At the HSE06 level, KMo6O12 (I4/m) (remark: the magnetic order is undecided) shows a magnetization M of 0.05 Bohr magnetons per atom.

According to PBEsol, TaNiP (Pnma, no. 62) has a density ρ of 11.89 g/cm3 and a D(EF) of 0.17 per eV per atom.